First-principles data

crystal; symmetry; case; functional; remark; result; expt.
Pt4Co4Ge; I4/mmm; -; GGA-PBEsol; -; min. optical phonon freq. at Γ (imag. as negative) 89.80 1/cm; -
GaVO4; P2/c; -; WC; doubtful: it includes the strain energy of another functional's geometry; E_form -2.09 eV/atom; -
Pt; Fm-3m; -; GGA-PBEsol; -; incompressibility 290 GPa; bulk modulus 279 GPa
MgPb3Se3Te; Pmm2; -; HSE; -; "theoretical min. direct gap 0.633 eV; median optical transition energy E_med 3.155 eV"; -
Mg2Ta2O7; C2/m; -; r²SCAN; -; me* 1.81 m_0; -
CsBiSSe; R3m; +1.6% biaxial strain in the (0001) plane, other dimensions held; TASK; -; me* 0.28 m_0; -
Pd4Cu3Sn2; C2/m; biaxially strained by -2% in the (100) plane; HSE; -; theoretical bandgap energy 0.00 eV; -
AlNi2Cu5; C2/m; -; r²SCAN; -; "d_min(Al–first shell) 2.481 angstrom; distance from aluminum to the furthest atom in its first coordination sphere 2.567 angstrom"; -
CrS2; Pa-3; -; rev-vdW-DF2; -; magnetic moment 0.68 Bohr magnetons per atom; -
Au7Ni3; C2/m; -; r²SCAN; -; atomic volume 15.5 Å³ per atom; -
Y2Mn3NiSi4; P-4m2; -; HSE; -; theoretical bandgap energy 0.00 eV; -
Ni2CdZn2Se5; I-4m2; -; PET-OMat-S (machine-learned potential); -; E_form -0.43 eV/atom; -